Calculated properties

When IrCeGe (Pnma) is calculated with r²SCAN, the maximum atomic magnetic moment μ_max is 0.61 μ_B, the magnetization is 0.17 T, the absolute value of the spin polarization at E_F is 50 % and the lowest energy among non-FM spin configurations, referenced to FM is 10 meV per magnetic atom.